Simulation summary

Si2CN4 (silicon carbodiimide nitride) [Aea2], Mo_Si center by DD-RSH-CAM -> nearest-neighbour Mo–N distance, charge state +2 1.80 Å, magnitude of the Mo displacement from its lattice site for defect charge +2 0.04 Å, nearest-neighbour Mo–N distance, charge state +1 1.86 Å, magnitude of the Mo displacement from its lattice site for defect charge +1 0.12 Å, nearest-neighbour Mo–N distance, charge state 0 1.91 Å, magnitude of the Mo displacement from its lattice site for defect charge 0 0.23 Å